Computed values

We ran r²SCAN on an unrelaxed geometry taken from a crystal on gaseous Co(C9H18N)4 (C9H18N has SMILES CC(C)(C)C(=[N-])C(C)(C)C) (from the crystal with space group P-1, 2 formula units per primitive cell) and found that its energy gap E(S = 1/2) − E(S = 3/2) is 35 kJ mol⁻¹ and its energy gap E(S = 5/2) − E(S = 3/2) is 127 kJ mol⁻¹.